Computed values

AgCaNaS$_{4}$Sn (I$\bar{4}$, No. 82)
functional: r²SCAN
D$_{calc}$: 3.208 g/cm3
mean NN distance: 2.507 Å
a-axis lattice constant: 6.106 Å
c lattice constant: 11.61 Å
average distance from the Ca site to its 4 nearest neighbors: 2.747 Å

CaGaH$_{5}$ (P2$_{1}$, No. 4), +2% biaxial strain in the (001) plane
functional: r²SCAN
a-axis lattice constant: 4.705 Å
cell length b: 4.070 Å
c lattice constant: 7.921 Å
D$_{calc}$: 2.515 g/cm3
mean NN distance: 1.809 Å
shortest H nearest-neighbour distance: 1.560 Å

MnSe$_{4}$Zn$_{3}$ (P$\bar{4}$2m, No. 111)
functional: r²SCAN+rVV10
maximum spin magnetic moment on a single atom: 4.405 Bohr magnetons

Pb$_{2}$SeSnTe$_{2}$ (Imm2, No. 44)
functional: PET-OMat-S (machine-learned potential)
remark: without LO-TO splitting
maximum zone-center phonon frequency (no LO-TO splitting): 113 cm-1

HgPb3Se4 (P-43m)
functional: PET-OMAD-S (machine-learned potential)
E$_{f}$: -0.25 eV per atom

Ag$_{2}$CaLa (Fm$\bar{3}$m, No. 225), on the lattice of CaMg2La
functional: BLYP
near-Fermi-level density of states (DOS, window half-width ≈ 0.2 eV): 0.993 states/eV per atom
mean Fermi velocity ⟨v$_{F}$⟩: 3.499 10⁵ m/s

BaCaSe$_{4}$Ti (P4/nbm, No. 125)
functional: r²SCAN
remark: doubtful
orientationally averaged effective hole mass (harmonic average): 3.585 m0

AuClIRb (R3m, No. 160)
functional: SevenNet-0 (machine-learned potential)
incompressibility: 6 GPa